First-principles data

RaTiS3 in Cmc21, start: r²SCAN; GW (G0W0@r²SCAN); calculated electronic band gap 1.09 eV